crystal & symmetry & case & theory & remark & result \\
\hline
monoclinic HfO2 & P21/c & Ba on Hf's site next to a vacancy of O, on the O site with 3 Hf neighbours at a mean 2.08 Å, net spin 0 μB at charge +2 and 1 μB at charge +1 & DD-r2SCAN & one charge is never the lowest (negative U); such values missed their lab check & vertical emission energy if radiative (electron capture at charge +2) 0.58 eV \\
wurtzite AlN & - & Vac$_\text{N}$-Si$_\text{Al}$ complex, net spin 0 μB at charge 0 and 1 μB at charge -1 & HSE06 & such energies were too low in their lab check & vertical emission energy if radiative (electron capture at charge 0) 0.05 eV; vertical photoionization energy (electron release from charge -1) 1.65 eV; vertical emission energy if radiative (hole capture at charge -1) 3.94 eV; vertical photoionization energy (hole release from charge 0) 5.54 eV \\